Simulation summary

Li₄Au₂AlPb in R3m / DFT (r2SCAN) (remark: doubtful: it includes the strain energy of another functional's geometry) / enthalpy of formation -0.48 eV/atom
MoRu₂Ni in P6̄m2 / DFT (r2SCAN) / enthalpy of formation 0.16 eV/atom
La₂TiFeO₆ in R3̄, -2% biaxial strain in the (0001) plane / DFT (PBEsol) / cell volume per atom 11.8 Å³/atom
antifluorite Rb2Se in Fm-3m, at 4 GPa / GW (G0W0 from PBE) / calculated direct gap E_g,dir 4.212 eV
Sn₂SSe in Amm2 / r2SCAN+rVV10 (remark: doubtful: it includes the strain energy of another functional's geometry) / enthalpy of formation -0.50 eV/atom
BiSbO4 in Cmmm / PET-MAD-S 1.6 (machine-learned potential) / wavenumber of the lowest-lying optical phonon at the Brillouin zone centre (negative if imaginary) 47.17 cm-1
HgZnSe₂ in C2/m / r2SCAN+D3(BJ) / ρ 8.118 g/cm^3 / average nearest-neighbor distance ⟨d_NN⟩ 2.559 Å / cell parameter a 5.914 Å / b-axis lattice constant 5.379 Å / c-axis lattice parameter 10.90 Å / lattice angle β of the conventional cell 91.37 degrees
CdTiSi₂O₇ in C2 / MACE-MPA-0 (machine-learned potential) (remark: without LO-TO splitting) / highest phonon wavenumber at q = 0 (without LO–TO splitting) 977 cm-1
Mn₂ZrTiO₆ in R3, +0.75% biaxial strain in the (0001) plane / DFT (LDA) / cell volume per atom 10.9 Å³/atom
Pd₅Ge₂Si₃ in C2/m, at 2 GPa / DFT (PBEsol) / cell parameter a 12.82 Å / b-axis lattice constant 3.861 Å / c-axis lattice parameter 6.704 Å / ρ 8.313 g/cm^3 / average nearest-neighbor distance ⟨d_NN⟩ 2.424 Å / distance from palladium to the closest atom in its first coordination shell 2.353 Å
MgLuIn3Tl3 in P-4m2 / PET-OMat-S (machine-learned potential) / C44 7.25 GPa
CsMnOF₃ in Pbam / DFT (r2SCAN) / maximum spin magnetic moment on a single atom 3.550 Bohr magnetons
TaNbC2 in P-6m2 / PET-OMAD-S (machine-learned potential) / wavenumber of the lowest-lying optical phonon at the Brillouin zone centre (negative if imaginary) 86.93 cm-1
YScInN₃ in P3m1 / PET-MAD-S 1.6 (machine-learned potential) / enthalpy of formation -1.37 eV/atom
CoNiSi₄ in R3̄m, +1% uniaxial strain along [1-100] / SevenNet-0 (machine-learned potential) / cell volume per atom 13.1 Å³/atom
CdZnTe₂ in P3m1, -0.75% uniaxial strain along [11-20] / bond-order (force field) / cell volume per atom 30.6 Å³/atom
TiSi₂O₆ in C222, +1.5% shear strain between [001] and [100] / DFT (PBE) / strain energy 0.198 meV/atom / shear stress τ 0.280 GPa
Cu₄PbP₁₀ in R3m / DFT (PBEsol) (remark: doubtful: the gap is so narrow that the bands may be inverted) / average electron effective mass 0.19 m0
cubic hafnia / DFT (PBEsol) / average electron effective mass 0.81 m0
Y2ScBN4 in Cm / DFT (PBEsol) / transverse acoustic velocity v_T in polycrystalline form 2.381 km/s / Debye temperature Θ_D from the average sound velocity 321.3 K
Li₄CaN₂ in I4₁/amd, -2.4% biaxial strain in the (001) plane / DFT (PBEsol) / calculated VBM–CBM gap 1.42 eV
CdSnO₂ in P2₁/m / MACE-MPA-0 (machine-learned potential) (remark: doubtful: it includes the strain energy of another functional's geometry) / enthalpy of formation -1.23 eV/atom
RuNiAl2 in P4/mmm, -3% biaxial strain in the (001) plane / DFT (PBEsol) / DOS within ~0.2 eV of E_F 0.354 states/eV per atom / Fermi velocity averaged over the Fermi surface 5.426 10⁵ m/s / strain energy 25.64 meV/atom / average of the two in-plane principal stresses (tension taken as positive) -10.98 GPa
SiCO₄ in Cmmm / PBEsol+D3(BJ)-ATM / harmonic mean of the directional hole effective masses 1.529 m0
Tl2TeCl6 in Fm-3m, +2% uniaxial strain along [001] / PET-MAD-S 1.6 (machine-learned potential) (remark: without LO-TO splitting) / highest phonon wavenumber at q = 0 (without LO–TO splitting) 302 cm-1
Cd₈S₇Se in P3m1, +1.5% uniaxial strain along [1-100] / PBEsol+D3(BJ) / calculated VBM–CBM gap 0.84 eV
GeSi₂N₄ in Pm / DFT (r2SCAN) / calculated direct gap E_g,dir 4.004 eV
TiSnTaS₆ in P3m1, -1% biaxial strain in the (0001) plane / PBE+D3(BJ) / calculated VBM–CBM gap 0.00 eV
Ge₂SSe, 2D form / r2SCAN+rVV10 (remark: doubtful: it relaxed to a cell whose proportions differ from the given one's by over 8%) / E_vac − E_VBM 5.24 eV
MgZnSi₂O₆ in C2/c / SevenNet-0 (machine-learned potential) / enthalpy of formation -2.55 eV/atom
LaYTe₆, 2D form, +1.5% biaxial strain in its plane / DFT (PBE) / work function 5.01 eV
ReSSe in P-3m1 / rev-vdW-DF2 / DOS within ~0.2 eV of E_F 0.627 states/eV per atom